When the isolated neutral H–Bi diatomic system (lowest state found, positive when the dipole vector (− to +) points toward Bi) is calculated with scalar-relativistic r²SCAN, the dipole moment at a separation of 0.07 Å is -0.13 D, the dipole moment at a separation of 0.1 Å is -0.12 D, the dipole moment at a separation of 0.125 Å is -0.11 D, the dipole moment at a separation of 0.15 Å is -0.12 D, the dipole moment at a separation of 0.2 Å is -0.16 D and the dipole moment at a separation of 0.25 Å is -0.23 D.
We ran ωB97M-V without VV10//ωB97X-D3(BJ) on gaseous V(NMe2)2 (name: bis(dimethylamido)vanadium) and found that its total dipole moment is 1.27 D.